Simulation summary

Crystal & System & Functional & Result \\
\hline
Si/Ti-terminated TiSi(210) with one Ti atom 0.8 Å below the surface replaced by Sb & lattice parameters b < c < a, Sb relaxed off-site & rev-vdW-DF2 & height of the antimony atom over the uppermost atoms of the pristine surface 0.89 Å; distance of Sb from the ideal lattice position 1.74 Å; nearest-neighbor Sb–Si distance 2.73 Å; QTAIM charge of Sb -0.04 e; largest atomic displacement in the host lattice 0.19 Å \\
substitutional Sb replacing one Ti atom at a depth of 0.2 Å beneath the TiN(100) surface & relaxed Sb position: off-site & rev-vdW-DF2 & height of the antimony atom over the uppermost atoms of the pristine surface 0.83 Å; distance of Sb from the ideal lattice position 1.00 Å; nearest-neighbor Sb–N distance 2.28 Å; QTAIM charge of Sb 1.39 e; largest atomic displacement in the host lattice 0.08 Å \\